Formula  Symmetry  System  Functional  Shortest Ti–Te bond length, q = +2 [Å]  Shortest Ti–Mo bond length, q = 0 [Å]  Shortest Ti–Mo bond length, q = -1 [Å]  Shortest Ti–Mo bond length, q = -2 [Å]
2H-molybdenum ditelluride  P6_3/mmc  Ti interstitial defect (Ti_i)  r2SCAN+rVV10  2.77  2.43  2.60  2.64